Calculated properties

FrWCl7 [P212121] by DFT-r2SCAN => volume 30 Å³ per atom